{"formula": "*RuF4 → *RuF3 + *F over Ru(0001)", "xc": "harmonic transition-state theory on r2SCAN+rVV10//rev-vdW-DF2", "remark": "the same calculation in rev-vdW-DF2 missed its lab check on barriers", "log10 of the rate constant of the forward reaction in s⁻¹ at 200 °C": 9.4, "log10 of the rate constant of the forward reaction in s⁻¹ at 300 °C": 9.9, "log10 of the rate constant of the forward reaction in s⁻¹ at 400 °C": 10.3, "log10(k_rev/s⁻¹) at 300 °C, per site at unit coverages": 6.4}
{"formula": "reaction Mo(Cp)* + O* → Mo* + cyclo[CH(O)CHCHCHCH]* on Mo(110)", "xc": "harmonic transition-state theory on RPBE//rev-vdW-DF2", "remark": "the saddle has no imaginary mode on a rigid slab; the saddle is only one stage's, and another may be higher; a lower path, on which other bonds change too, may exist; the barrier may be far too high, as the path may not begin at the reactant's lowest pose; DFT didn't follow the whole path", "log10(kf/s⁻¹) at 200 °C, per site at unit coverages": -13.1, "log10(kf/s⁻¹) at 300 °C, per site at unit coverages": -8.7, "log10(kf/s⁻¹) at 400 °C, per site at unit coverages": -5.7, "log10(k_rev/s⁻¹) at 300 °C, per site at unit coverages": 5.6}